First-principles data

formula & space group & method & calculated band gap [eV] \\
\hline
KNb(BO₃)₂ & R3̄ & DD-r²SCANH with spin-orbit coupling & 5.8 \\
KP₃ & P1 & LAK & 1.9 \\
TlCu₃Sc₂S₅ & Cmcm & r2SCAN & 1.3 \\
aluminium orthoborate & Cc & HSE06 & 7.5 \\
PtRh2O5 & C2/c & HSE06 & 1.3 \\
ZnTaO3 & P-1 & HSE06 & 2.7 \\
Sr₂Bi₂ZnTi₃O₁₂ & Cmm2 & HSE06 & 3.9 \\
GaAl₄N₅ & Imm2 & HSE06 & 4.4 \\